Simulation summary

Q: What does r2SCAN+rVV10//rev-vdW-DF2 give for AlHBr2(a) → AlHBr(a) + Br(a) on the Al-terminated (110) face of Al3Ti (remark: the same calculation in rev-vdW-DF2 missed its lab check; the top lies below the separated reactants or products)?
A: The activation barrier from the adsorbed reactant is 0.30 eV and the energy of the transition state relative to the gas-phase reactant is -1.99 eV.

Q: What does r2SCAN+rVV10 give for a freestanding (110)-oriented cubic Fm-3m HfO2 thin film with a thickness of 8 cation layers (after adsorption of 3 H2O per 36 Å² on each of the two surfaces) (remark: not checked against measurements; the film left that phase as it relaxed, and what it became depends on the search; some molecules are loosely bound and turn easily; sensitive to the arrangement of H; the k-mesh can miss a band edge)?
A: The ionisation energy (face with the higher vacuum level) is 7.25 eV, the ionisation energy (face with the lower vacuum level) is 5.82 eV, the electron affinity (face with the higher vacuum level) is 2.18 eV, the electron affinity (face with the lower vacuum level) is 0.75 eV and the calculated band gap (counting any surface states) is 5.07 eV.

Task: estimate the r2SCAN+rVV10 result for AsH2(tBu) adsorbed on α-cristobalite SiO2(101) with 4.9 single silanols per nm² (adsorbed without dissociation, 0.61/nm²).
Answer: net Bader charge on the adsorbate 0.06 e and vacuum level shift on adsorption -0.29 eV

Q: What does r2SCAN + transition-state theory with r2SCAN vibrations give for the Ru adatom on RuAl(111) (CsCl-type, Al-terminated) (ideal bulk truncation, energetically most favorable termination) (remark: this method missed its lab check on pure metals' adatoms; uses lower magnetic states in which it wasn't relaxed; this ideal face wouldn't be stable in equilibrium)?
A: The log10 of the defect's own diffusion coefficient in cm²/s at 300 °C is -12.4, the log10 of the surface mass-transport diffusivity δD in cm³/s at 100 °C (stoichiometric crystal) is -31.0, the log10 of the surface mass-transport diffusivity δD in cm³/s at 300 °C (stoichiometric crystal) is -24.2 and the log10 of the surface mass-transport diffusivity δD in cm³/s at 400 °C (stoichiometric crystal) is -22.3.

Task: estimate the PBE0-D3(BJ) result for the gas-phase reaction WO(NH2)4 → WO(NH2)3 + NH2 (remark: not checked against measurements).
Answer: bond dissociation enthalpy at 298 K 281.2 kJ/mol and reaction entropy at 298 K and 1 bar 183 J/(mol K)

Q: What does rev-vdW-DF2 give for an ordered monolayer of the carboxylic acid C13H10O2 (R-COOH → RCOO* + H*, R = biphenyl-4-yl, H* on a surface anion) on pristine α-Al2O3(0001) (coverage 2.56 molecules nm⁻², 1 per surface cell) (remark: this kind of calculation missed its lab check; such tilts were far too large)?
A: The tilt of the tails from the surface normal is 47 degrees.

Q: What does r2SCAN+rVV10 give for the reaction Si-C + H2O → Si-OH + H-C of one molecule with one Si-C bond in amorphous SiOC (9 at.% C, no H, modeled as Si42C10O64) (at one 1.94 Å bond picked for a low transition state, with the attacked Si bonded to 3 O and 1 C, and the leaving C to 4 Si at angles of 106°, 110° and 114° to the bond, in the product) (remark: the glass is a bond-switching model)?
A: The distance from the attacked Si to the leaving C is 3.20 Å, the distance from the attacked Si to the molecule's O is 1.64 Å, the distance from the molecule's O to the transferred H is 2.24 Å and the distance from the leaving C to the transferred H is 1.08 Å.

Q: What does rev-vdW-DF2 give for the reaction (Cp)* + O* → cyclo[CCHCHCHCH]* + OH* on Ru(0001) (remark: not checked against measurements)?
A: The reaction energy (each species adsorbed separately) is 1.05 eV.

Q: What does r2SCAN+rVV10//rev-vdW-DF2 give for the reaction Ir(acac)3* → Ir(CH3C(O)CC(CH3)O)(acac)2* + H* on Ir(111) precovered with 23.6 B per nm² (1.61 nm² cell, acac: acetylacetonate) (remark: the same calculation in rev-vdW-DF2 missed its lab check on clean surfaces' barriers; the surface itself rearranges; the layer rearranges into a higher form than its reference, and a lower one may exist; the search may have missed a lower arrangement of the layer)?
A: The reverse activation barrier from the separately adsorbed products is 4.87 eV.

Q: What does r2SCAN give for 7 atomic layers of Ta-terminated rocksalt TaN(111) between MnP-type NiSi(010) leads (stacking sequence from the bottom, 3:10:3 surface-cell match, coherency strain at most 2.3%, relative azimuthal rotation of close-packed rows between neighbours 7° then 7°) (remark: an idealized interface; a lower structure may exist)?
A: The interlayer spacing (between the lower NiSi and the TaN) is 2.10 Å, the shortest Si-N distance (between the lower NiSi and the TaN) is 3.38 Å, the shortest Si-Ta distance (between the lower NiSi and the TaN) is 2.51 Å, the shortest Ni-N distance (between the lower NiSi and the TaN) is 3.28 Å and the shortest Ni-Ta distance (between the lower NiSi and the TaN) is 2.56 Å.

Task: estimate the r2SCAN result for an O atom (bonded to 3 In; 3.26 Å from the defect) at an O vacancy holding two H (charge 0; as two H on metals; the missing O was bonded to 3 In and 1 Zn; nearest metals In at 2.1 Å, In at 2.2 Å, Zn at 2.3 Å, In at 3.1 Å and In at 3.2 Å) in amorphous In-Ga-Zn oxide (In:Ga:Zn = 10:1:1) (remark: not checked against measurements; a learned potential made the glass; with the core hole its sign may differ).
Answer: initial-state O 1s binding-energy shift (relative to its element's mean in the defect-free film) -0.14 eV and initial-state O 1s binding-energy shift (relative to the same atom without the defect) -0.24 eV

Q: What does HSE06 give for a Ga dangling bond with two As and one O back-bond near the Al2O3/Ga-terminated GaAs(001) interface (depth 0.7 Å in GaAs from interface 1, upper cation-terminated GaAs(001)/Al2O3 interface) (remark: one site in one model; a metastable level; this method failed its lab check on Si and SiC)?
A: The transition level above valence band of GaAs (+1/0) is 1.15 eV and the transition level above valence band of GaAs (0/-1) is 1.12 eV.

Q: What does r2SCAN give for an O atom (bonded to 1 Ga and 3 Zn at 1.88 to 2.14 Å) in a-InGaZnO4 (low density, 5.24 g/cc) (defect-free, melt-quenched sample 8) (remark: such values missed their lab check; a learned potential made the glass)?
A: The quadrupole coupling C_Q of ¹⁷O is 2.07 MHz and the field-gradient asymmetry η is 0.64.

Task: estimate the transition-state theory on optB88-vdW//r2SCAN+rVV10 result for the reaction Zr(NMe2)4 → C8H23N4Zr* + H* (by C-H scission; Zr(NMe2)4 = tetrakis(dimethylamido)zirconium) at a full inhibitor layer of butanethiol (bound by BuSH → C4H9S* + ½ H2; 6.1 per nm²) on clean Cu(111) (surface cell area 1.48 nm², p = 10 Pa) (remark: not checked against measurements; a surface atom is drawn up, over an unknown barrier; from a constrained structure, not a true saddle; with estimated vibrations).
Answer: Arrhenius activation energy of the reaction from the adsorbed state (250 °C) 2.86 eV, log10 of the rate constant of the reaction from the adsorbed state in s⁻¹ (250 °C) -16.8 and log10 of the reaction probability per collision (250 °C) -30.3

Q: What does ωB97M-V//ωB97X-D3(BJ) give for the gas-phase dissociation Si2H5(NiPr2)⁺ → SiH3SiH2NCH(CH3)2⁺ (rearranged) + iPr (parent molecule: (diisopropylamino)disilane) (remark: not checked against measurements)?
A: The dissociation energy at 0 K is 0.50 eV.

Task: estimate the HSE06 result for near-interfacial H_i defect in an a-Al2O3/a-InGaZn4O7 stack (depth of 3.9 Å in amorphous InGaZn4O7 from interface 2, 1 O neighbor(s) in charge state +1, 1 In and 1 Zn neighbor(s) in charge state -1) (remark: one site in one model; a metastable level; its depth differs with its charge; this method missed its lab check; includes rebonding).
Answer: vertical level above valence band of amorphous InGaZn4O7 (charge 0 to -1) 2.78 eV, relaxation energy after the vertical transition (charge 0 to -1) 1.56 eV and mass-weighted displacement ΔQ between the charge states (0/-1) 14.7 amu^½ Å

Q: What does r2SCAN+rVV10//rev-vdW-DF2 give for the reaction CH3CCH* + O* → CH2CCH* + OH* on the W(110) surface (remark: not checked against measurements)?
A: The reaction energy (each species adsorbed separately) is 1.44 eV.

Q: What does PBE0-D3(BJ) give for gaseous ZrHCl3?
A: The dipole moment is 0.15 D, the HOMO energy is -9.16 eV, the calculated HOMO-LUMO gap is 6.48 eV, the zero-point energy is 25.2 kJ/mol, the standard entropy at 298 K is 346 J/(mol K) and the harmonic wavenumber of the strongest infrared band is 504 cm-1.

Q: What does PBE0-D3(BJ) give for the gas-phase reaction Al(N(CH3)2)2(Me-amd) → Al(CH3NC(CH2)NCH3)(N(CH3)2) + HN(CH3)2 (Me-amd: N,N'-dimethylacetamidinate)?
A: The magnitude of the transition state's imaginary frequency is 1427 cm-1, the C-H distance in the transition state (breaking bond) is 1.476 Å, the Al-N distance in the transition state (breaking bond) is 1.929 Å and the N-H distance in the transition state (forming bond) is 1.39 Å.

Task: estimate the DD-PBE0 on HSE06 geometries result for a pair made of a substitutional O impurity at the As site and a vacancy on the Ga sublattice in gallium monoarsenide (charge 0, spin 1, about Cs symmetry, nucleus: As with 4 Ga at 2.45 to 2.48 Å, 4.13 Å from the atom with the most spin, mean of 2 alike).
Answer: quadrupole coupling eQVzz/h of ⁷⁵As 14.2 MHz and net spin on the atom (in its Voronoi cell) 0.039 electrons

Task: estimate the ωB97M-V//ωB97X-D3(BJ) result for gaseous Rh(thd)(CO) (name: carbonyl(2,2,6,6-tetramethyl-3,5-heptanedionato)rhodium).
Answer: Rh 4d share of the orbital emptied by vertical ionization 83 %, Rh 5s share of the orbital emptied by vertical ionization 10 %, O 2p share of the orbital emptied by vertical ionization 5 % and root-mean-square radius of the orbital emptied by vertical ionization 1.2 Å

Task: estimate the r2SCAN+rVV10 result for XeF2 on the fluorinated rutile TiO2(110) surface carrying 5.2 terminal and 5.2 bridging F atoms per nm² (adsorbed without dissociation, 0.87/nm²) (remark: the surface is metastable, as it has a lower form).
Answer: deformation energy of the surface 0.02 eV, deformation energy of the adsorbate 0.00 eV, interaction energy of the deformed adsorbate and surface -0.34 eV, nonlocal dispersion term of the adsorption energy -0.16 eV, zero-point energy change on adsorption 0.01 eV and highest harmonic wavenumber of the adsorbate 546 cm-1

Task: estimate the DD-RSH-CAM result for F at an interstitial site in B3 aluminum monophosphide (remark: a lower state may be missing; this method missed its lab check).
Answer: highest stable charge 1 e and lowest stable charge -1 e

Task: estimate the ωB97M-V//ωB97X-D3(BJ) result for the reactant complex of the gas-phase reaction Si(OCH3)3(CH2CH2CH3) + HOSiH2OSiH2OH → Si(OCH3)2(CH2CH2CH3)(OSiH2OSiH2OH) + CH3OH (singlet; second reactant: a molecular model of a pair of neighbouring silanols; surface modeled: silica) (remark: not checked against measurements).
Answer: enthalpy at 298 K relative to the separated reactants -57.1 kJ/mol